Calculated properties

crystal, system, theory, carbon-hydrogen distance in the activated complex (bond being broken) [Å], "imaginary frequency of the transition state (magnitude, rigid slab) [1/cm]", net Bader charge of the adsorbate at the transition state [e], ZPVE correction to the forward barrier height [eV]
reaction cymene* → cyclo[C(CH(CH2)(CH3))CHCHC(CH3)CHCH]* + H* on Ru(10-15), cymene: p-cymene, rev-vdW-DF2, 1.52, 874, -0.32, -0.16